According to r²SCAN on r²SCAN+rVV10 geometries, a surface Ga atom (bonded to H and 3 O; 0.1 Å above the adsorbate-free surface's top heavy atom) beside reacted Si2H6 (split into H5Si2 (on O) and H (on Ga)) on bare (010) face of beta-Ga2O3 (surface coverage 0.73 nm⁻²) (remark: the surface is metastable, as it has a lower form; other products may be lower) has a Bader charge of Ga (ground state) of 1.63 e and a Bader charge of Ga (with the core hole, counting its charge) of 2.02 e.